DFT-PBE predicts that Co2Ag3Cu11 (P3m1) has a net magnetic moment μ of 0.00 μ_B/atom. DFT-PBE gives PbSrFeBiO6 (F-43m) (remark: not the ground state) a net magnetic moment μ of 0.29 μ_B/atom. WC predicts that Ru2FeSn (Fm-3m) has a net magnetic moment μ of 1.03 μ_B/atom. Experimentally, it has a saturation moment per atom of 0.825 μB (Heusler, 77 K, in a field of 7 kOe). DFT (r2SCAN) gives Li4Ag3VO6 (R3) a net magnetic moment μ of 0.00 μ_B/atom.